Computed values

[r2SCAN ΔSCF on r2SCAN+rVV10 geometries] hydroxylated monoclinic HfO2(-111), with 2.3 terminal OH, 2.3 bridging OH and 2.3 H2O per nm², Cl atom (bonded to Mo) of intact adsorbed MoO2Cl2, coverage 0.76 per nm² (remark: not checked against measurements; a bond of the surface opens): Cl 2p3/2 BE shift (reference: Cl attached to Mo in MoO₂Cl₂ vapor) = -2.77 eV, Cl 2p3/2 CLS in the initial-state approximation, relative to Cl bonded to Mo in isolated MoO₂Cl₂ molecules = -1.41 eV, final-state contribution to the Cl 2p3/2 core-level shift relative to Cl bonded to Mo in gas-phase MoO₂Cl₂ = -1.36 eV